According to SevenNet-l3i5 (machine-learned potential), Li2Au3H6 (C2/m) has a volume per atom of 13 Å3/atom.

At the PBE level, LuScTa2O8 (P2) (+1.6% biaxial strain in the (001) plane) (remark: doubtful) shows a strain energy of 4.973 meV per atom.

According to PBEsol, a freestanding sheet of Sn1 Te2 Zn1 (remark: doubtful) has a VBM depth below vacuum of 5.6 eV.

At the PBE+D3(BJ) level, ordered In0.75Ga0.25Se (P3m1, #156) (-1% uniaxial strain parallel to [11-20]) shows a calculated E_gap of 0.4 eV.